Computed values

* clean Rh(111) surface, surface Rh atom (bonded to H and 9 Rh, and to C of the adsorbate; level with the adsorbate-free surface's top heavy atom) beside intact adsorbed Ta(NMe2)5, coverage 1.01 per nm²: r2SCAN+rVV10 (remark: at best metastable, as a reacted form is lower) bond length Rh-H 1.91 Å, shortest bond length Rh-Rh 2.61 Å, longest bond length Rh-Rh 2.76 Å, bond length Rh-C (to the adsorbate) 2.45 Å